Calculated properties

At the LDA level, a sheet of RhClI2 (C2/m) (1 layer) shows a calculated E$_{g}$^dir of 1.311 eV. According to PBEsol, TaO2F (Imma) has an average volume per atom of 15.2 Å^3/atom.